Calculations on a (110) film of MnGa (about 9 Å thick ({100} on the underlying cubic axes)) with DFT-PBEsol yield a magnetic moment of 1.20 Bohr magnetons per atom.

With DFT-PBE, we obtain for the (001) facet of orthorhombic Ir2Co3 (Immm) (12.9 Å thin film) a magnetic moment of 1.13 Bohr magnetons per atom.